First-principles data

band alignment in G0W0 (on r2SCAN's bands) run on BaGeSi3O9 (P-6c2), (11-20) surface, against: GaN finished: barrier for electrons from GaN by G0W0 = 0.52 eV, barrier for holes from GaN by G0W0 = 3.35 eV, limiting barrier from GaN by G0W0 = 0.52 eV